With Boltzmann equation in the hybrid HSE06, we obtain for Y$_5$CuS$_4$ [I4/m] (temperature: 300) a HSE06 mean relative line width of the phonon modes at 300 K from the Peierls-Boltzmann equation of 0.70 % and a proportion of lattice thermal conductivity due to interband phonon tunnelling at 300 K (Boltzmann transport, HSE06) of 0.71 %.
With r²SCAN+rVV10, we obtain for hexagonal GST-147 a volume per atom of 31.7 Å3/atom.
Calculations on Ag$_3$Au$_5$ [Cmmm] with r2SCAN meta-GGA yield a net magnetization of 0.00 Bohr magnetons per atom.
With Meep, on r²SCAN, we obtain for SrSb3 [C2/m] a wire grid polarizer contrast ratio at 365 nm of 31.1 dB and a 365 nm transmittance as a wire-grid polarizer of 66 %.
With r2SCAN meta-GGA, we obtain for MgGeAs$_2$ (magnesium germanium arsenide) [I-42d] an electronic dielectric constant of 9.93.
With derived from AMSET without the carriers' screening of phonons (r²SCAN's bands fitted to HSE06's, with spin-orbit coupling), and from the phonons' Boltzmann equation (r²SCAN+rVV10), we obtain for Ba$_2$BiInS$_5$ [Cmc2$_1$] an n-type zT_max at 900 K with κ$_{lat}$ extrapolated from 300 K of 0.504.
Calculations on GaO (gallium monoxide) [Imm2] with r2SCAN meta-GGA yield a volume per atom of 15.3 Å3/atom.
Calculations on CaGa2Ge2O8 [P-1] with HSE06 hybrid DFT yield a computed minimum direct band gap of 5.13 eV and a computed electronic band gap E$_g$ with SOC included of 5.13 eV.